Simulation summary

compound	space group	theory	result
Mn7CuLa8O24	Pm-3m	r²SCAN+U	G 93.4 GPa; elastic modulus 241 GPa; Poisson ratio (ν) 0.29; mass per unit volume 6.83 g/cm3; bulk modulus B 189 GPa; elastic anisotropy index Aᵁ 0.00
WNpCsO6	Imma	r²SCAN+U	E_hull 42 meV per atom; mass per unit volume 6.87 g/cm3